Crystal	Symmetry	System	Functional	Remark	Result
an O vacancy with added H near the interface of amorphous Al2O3 on amorphous InGa3Zn2O8	-	1.2 Å into the amorphous Al2O3 from interface 1	HISS	one site in one model; not checked against measurements	Eb(H) at constant q = 0 (vs. free H atom, Eb > 0 means bound) 1.39 eV; binding energy with respect to atomic H (positive = exothermic binding) at EF = EC of amorphous InGa3Zn2O8 2.96 eV
RhSi	Pnma	(201) surface plane, outer planes as cut: RhSi/Rh/Si/Si at depths of 0.0/0.3/0.6/1.0 Å, axes: 5.6 × 3.1 × 6.4 Å	rev-vdW-DF2	not checked against measurements	surface energy 2.5 J/m2
initially bare TiN(100), after replacing 2.8 N per nm² by 3 Cl each	-	reaction N(surface) + 3 HCl(g) → 3 Cl(surface) + NH3(g), 0.71 nm² cell	rev-vdW-DF2//r2SCAN+rVV10	not checked against measurements; a rebuilt layer, which a real surface needn't reach	coverage-averaged reaction energy, 0 → this coverage -2.82 eV; incremental reaction energy, averaged from 1.4 per nm² up to this coverage -2.39 eV
amorphous SiO2 with 4.1 OH/nm²	-	band of the Si-O stretch of OH bonded to Si (mixed with the motion of the slab's own bonds; the lower in wavenumber of 2 such; one mode per cell) at the reacting site before the step O-H* + O-Hf(C5H5)(NMe2)2* → (O)2Hf(C5H5)(NMe2)* + HNMe2 (earlier: HfCp(NMe2)3 binds at O-H and loses NMe2 as HNMe2), 1.5 nm² surface cell	DFT-PBEsol	such values missed their lab check in r2SCAN+rVV10; one small patch, and a learned potential made the glass	ν̃_harm 907 cm^-1
tetragonal (P42/nmc) Hf0.5Zr0.5O2 with Sr on 9.38% of the cation sites and compensating vacancies on 4.69% of the O sites	-	stress-free, one quasi-random Zr15Hf14Sr3O61 cell	r2SCAN+rVV10	the tetragonal cell is distorted, and is tetragonal only on average; nearer to cubic than to tetragonal	average AIM (Bader) charge of Sr 1.60 e; average AIM (Bader) charge of Hf 2.73 e; average AIM (Bader) charge of Zr 2.69 e; average AIM (Bader) charge of O -1.37 e
the gas-phase dissociative electron attachment e⁻ + SbOCl2 → SbCl2⁻ + O	-	-	ωB97M-V//ωB97X-D3(BJ)	not checked against measurements; a ground state's spin is unsure	thermochemical threshold Eth(0 K) 1.05 eV
amorphous InGaZnO4 with 6.9 OH groups/nm²	-	C atom (bonded to O and 2 C, and to O of the surface) of intact adsorbed hexafluoroacetylacetone (enol), coverage 0.86 × 10¹⁴ cm⁻²	HSE06 ΔSCF on r2SCAN+rVV10 geometries	its lab check passed, but had no case like this; one small patch, and a learned potential made the glass; the surface is metastable, as it has a lower form; at best metastable, as a reacted form is lower; a bond of the surface opens	C 1s binding energy (referenced to the vacuum level of the adsorbate-free surface, calibrated to one measured line) 293.74 eV
reaction Mo(CH3NCH2)(N(CH3)2)3* → Mo(N(CH3)2)3* + CH3NCH2* on Si-terminated tetragonal MoSi2(112)	-	-	r2SCAN+rVV10//rev-vdW-DF2	the same calculation in rev-vdW-DF2 missed its lab check; the saddle has no imaginary mode on a rigid slab; the surface itself rearranges	ETS − EIS, with the adsorbed reactant as initial state 0.50 eV
wurtzite ZnO	P63mc	Fe on Zn's site, charge +1, 5 unpaired electrons	DFT-r2SCAN	-	off-centre shift of iron relative to the lattice site 0.00 Å
monoclinic ZrO2	P21/c	F on O's site next to interstitial H, in its lowest form at each charge	DD-r2SCAN	not checked against measurements	lowest eigenvalue of the elastic dipole tensor in charge state 0 (positive for lattice expansion) -2.4 eV; second-largest principal component of the elastic dipole tensor for charge state 0 (positive if the defect expands the lattice) 1.2 eV; largest principal value of the elastic dipole tensor in charge state 0 (positive for lattice expansion) 5.4 eV
CN adsorbed on Ru/Si-terminated CsCl-type RuSi(110)	-	-	rev-vdW-DF2	this method missed its lab check	reaction energy to form it from the gases CH4, NH3 and H2 2.62 eV
beta-Ga2O3	C2/m	Mg on Ga's site, charge +1, spin 1, on the Ga site with 6 O at a mean 2.00 Å, about C1 symmetry, nucleus: Ga with 4 O at 1.82 to 1.90 Å, 4.3 Å from the atom with the most spin, mean of 2 alike	DFT-HSE06	the isotropic part lacks core polarization	⁶⁹Ga isotropic hyperfine coupling -21.0 MHz; dipolar hyperfine coupling T(⁶⁹Ga) (A∥ = A_iso + 2T) 0.35 MHz
w-GaN:Lu with Lu at 16.7% of cation sites	-	(0001) film, equibiaxial strain +1%, one SQS realization, cell contents Ga40Lu8N48	DFT (LDA)	not checked against measurements	a-axis lattice constant 3.270 Å; unit-cell dimension along the c axis 5.149 Å
AlN(0001), with NH2 on three in four of the top Al atoms and NH3 on the rest	-	reaction MoCl5 → MoCl4(NH)* + Cl* (in which its Mo-Cl bond parts, with what it took from the surface in brackets), 1.00 nm² cell	HSE06-D3(BJ)//r2SCAN+rVV10	not checked against measurements; other bonds change too; the polar slab has an unscreened field	ΔEr for forming the adsorbed products from the non-interacting reactants, with the surface annealed -3.21 eV
the reaction SiHN(CH3)2* → N(CH3)2* + SiH* on Si-terminated ZrSi2(021) (axes c < a < b)	-	-	harmonic transition-state theory on RPBE//rev-vdW-DF2	-	log10 k_fwd (s⁻¹) at 200 °C 5.6; log10 k_fwd (s⁻¹) at 300 °C 6.8; log10 k_fwd (s⁻¹) at 400 °C 7.6; 300 °C reverse rate constant per site at unit coverages, log10(k/s⁻¹) 3.9
gaseous TaCl3(NEtMe)	-	name: trichloro(ethylmethylamido)tantalum	PBE0-D3(BJ)//ωB97X-D3(BJ)	not checked against measurements	first vertical ionization energy 6.85 eV; IE_ad 6.33 eV; vertical electron affinity (VEA) 0.59 eV
non-crystalline Ga-Zn oxide of metal composition Ga:Zn = 1:5	-	O atom (bonded to 1 Ga and 2 Zn; 3.39 Å from the defect) at an O vacancy (charge 0; the missing O was bonded to 2 Ga and 1 Zn; nearest metals Ga at 1.4 Å, Ga at 1.6 Å, Zn at 1.7 Å, Zn at 3.3 Å and Zn at 3.4 Å)	HSE06 on r2SCAN geometries	such values missed their lab check; a learned potential made the glass	¹⁷O quadrupole coupling constant (C_Q) 3.73 MHz
amorphous In-Zn oxide (In:Zn = 5:1)	-	O atom (bonded to 3 In; to 4 In without the defect; 2.68 Å from the defect) at interstitial H (charge -1; as a hydroxyl; nearest metals In at 2.4 Å, In at 2.7 Å, In at 2.7 Å, In at 2.7 Å and In at 2.8 Å)	HSE06 on r2SCAN geometries	such values missed their lab check; a learned potential made the glass; it may ionize in a larger cell; metals trap two of the electrons, and in HSE06 such forms are almost never as stable as charge +1	¹⁷O quadrupole coupling constant (C_Q) 4.38 MHz
the reaction Ni(PF3)4(g) + Al(CH3)3(g) + 3/2 H2(g) → NiAl(s) + 4 PF3(g) + 3 CH4(g)	-	-	optB88-vdW//rev-vdW-DF2	this method missed its lab check, putting depositions too far uphill	ΔE_rxn (electronic) -1.24 eV; reaction Gibbs energy at 200 °C with all gaseous species at partial pressures of 1 bar -3.49 eV; reaction Gibbs energy at 300 °C with all gaseous species at partial pressures of 1 bar -3.96 eV; reaction Gibbs energy at 400 °C with all gaseous species at partial pressures of 1 bar -4.41 eV
gas-phase reaction Co(CO)2(NO)(NH3) → Co(CO)(NO)(NH3) + CO	-	-	a collision-limit estimate on ωB97M(2)//PBE0-D3(BJ)	not checked against measurements; the functionals disagree widely	upper-bound log10 k(p→∞) at 200 °C, with k in s⁻¹ -2.0; upper-bound log10 k(p→∞) at 300 °C, with k in s⁻¹ 1.5; upper-bound log10 k(p→∞) at 400 °C, with k in s⁻¹ 3.9
adsorbed GaI3 on bare Cu(111)	-	non-dissociative adsorption, θ = 1.14 nm⁻²	r2SCAN+rVV10	partly dissociated, with a bond stretched by over 18%; at best metastable, as a reacted form is lower in r2SCAN+rVV10	Bader net charge on the adsorbed molecule or its fragments -0.64 e; ΔΦ_ads -0.79 eV
amorphous HfSiO4	-	reaction Si-O + H2O → Si-OH + H-O of one molecule with one Si-O bond, at one 1.59 Å bond picked for a low transition state, with the attacked Si bonded to 4 O, and the leaving O to 1 Si and 1 Hf at an angle of 117° to the bond	r2SCAN+rVV10	barely checked against measurements; a learned potential made the glass; other bonds change too; probably about 0.2 eV too low, to judge by coupled cluster on molecules; the search is unsure in glasses with a metal; includes the molecule's move from another atom, where it may react more easily; the attacked bond doesn't fully break	Ea (from the molecule's lowest state next to the bond) 1.37 eV
non-crystalline In-Ga oxide of metal composition In:Ga = 2:1	-	O atom (bonded to 2 In and 1 Ga; 3.49 Å from the defect) at an O vacancy holding one H (charge -1; as H on metal; the missing O was bonded to 2 In and 1 Ga; nearest metals In at 1.4 Å, In at 1.9 Å, Ga at 2.2 Å, In at 3.4 Å and In at 3.4 Å)	HSE06 on r2SCAN geometries	such values missed their lab check; a learned potential made the glass; metals trap two of the electrons, and in HSE06 such forms are almost never as stable as charge +1	¹⁷O quadrupole coupling constant (C_Q) 6.13 MHz
electron-induced ion-pair dissociation of gaseous Ir(CO)(N2) into CO⁺ and Ir(N2)⁻	-	-	CCSD(T)//ωB97X-D3(BJ)	not checked against measurements; a ground state's spin is unsure	thermochemical threshold Eth(0 K) 15.44 eV